DFT results

formula  space group  functional  volume per atom [Å3/atom]
ScAlPAs  No. 156  LDA  23.6